Calculated properties

Formula	Space group	System	Theory	Remark	Calculated electronic band gap [eV]	lab value
CsRb3O4	C2	-	DFT-r2SCAN	-	2.5	-
Cd2Zn2TeS3	Cm	-	TPSSh	-	1.1	-
θ-Al2Cu	I4/mcm	-	DFT-HSE06	-	0.0	band gap = 0 eV (Al2Cu type, a metal, no gap)
CaHfN2	R-3m	-	DFT-HSE06	-	1.5	-
FePb2	P42/mnm	-	optB88-vdW	not the ground state	0.0	-
LaLuSbBi	Cm	-	DFT-HSE06	-	0.0	-
K2SICl3Br2	Fmm2	-	TASK	-	1.9	-
Cs2GeCl5Br	I4mm	+1.6% uniaxial strain along [110]	vdW-DF2	-	0.9	-
Ar	Pm-3n	-	RS-DDH	-	14.0	Ar (fcc, Fm-3m): band gap = 14.2 eV
TiPdAl	P63/mmc	+1% (0001) biaxial strain	DFT-HSE06	-	0.0	-
In2Ga2AlAs5	I-4m2	-1.6% (001) biaxial strain	DFT-HSE06	-	1.1	-
MoNi3	Pmmm	-	BLYP	-	0.0	-
V3Mn2Pd	P4/mmm	-	DFT-HSE06	-	0.0	-
RbK3Na4S4	I4mm	applied [100]–[001] shear of +3.6%	TASK	-	5.5	-
Cu2HgPbS4	I-42m	+2% biaxial strain in (001), no Poisson relaxation	DFT-PBEsol	-	0.0	-
ZnBr2	P-3m1	-	DFT (LDA)	-	3.1	-
CaNiSiGe2	I4mm	-	DFT-PBEsol	-	0.0	-
HfTaTi2N4	Cmmm	lattice parameters set to HfZrTi2N4 values	DFT-r2SCAN	-	0.0	-
Y2SnSe4	C2/m	-	DFT-HSE06	-	1.3	-
PtGe	P4/nmm	-	DFT-r2SCAN	-	0.0	PtGe (phase not stated): band gap = 0 eV (a metal, no gap)
IrRhIn2	Pmmm	-	DFT-HSE06	-	0.0	-
PbTiO3	P21/m	-3% (100) biaxial strain	DFT-PBEsol	-	2.7	-
MgCu2GeSeTe3	Cm	-	mBJ	-	0.5	-
Cs2Pb2I4ClBr	Amm2	-	B3LYP	-	2.7	-